ScSeS (space group P-1), (110) face, 11.5 Å thick | HSE06 | calculated energy gap 2.21 eV
PtIn2 (space group Fm-3m), (311) face, 5.8 Å thick | HSE06 | calculated energy gap 0.00 eV
CeNi2As2 (space group P4/nmm), (100) face, 6.3 Å thick | PBEsol | calculated energy gap 0.00 eV
Au2Cu (space group I4/mmm), (001) face, 22.9 Å thick | PBEsol | calculated energy gap 0.00 eV
Ta2NbP (space group Cmcm) | HSE06 | calculated energy gap 0.00 eV
BaFeO6I (space group P312), (11-20) face, 7.9 Å thick | HSE12s (remark: not the ground state) | calculated energy gap 1.10 eV
Cd3HgO4 (space group Pmn21) | HSE06 | calculated energy gap 0.60 eV
AlBNP (space group P3m1), (11-20) face, 7.9 Å thick | HSE06 | calculated energy gap 2.60 eV